DFT results

compound, case, theory, remark, result
substitutional tin on an ruthenium site in a-Ru46W28N26, "mean across local environments, one per site", DFT-r2SCAN, not checked against measurements; a learned potential made the glass; some hops end in hardly any well; only 1 site gave a value; sites were chosen for an easy hop of the host's atom, "Em into a neighbouring V_Ru 0.09 eV; vacancy-mechanism activation energy referenced to Ru self-diffusion, ΔEm − Eb with Eb positive for attraction -1.77 eV"
Ge on Ru's site in amorphous Ru72B28, mean over sites, RPBE on r2SCAN geometries, not checked against measurements; a learned potential made the glass; some hops end in hardly any well; some hops don't start from their lowest state; only 2 sites gave a value; sites were chosen for an easy hop of the host's atom, Em into a neighbouring V_Ru 0.64 eV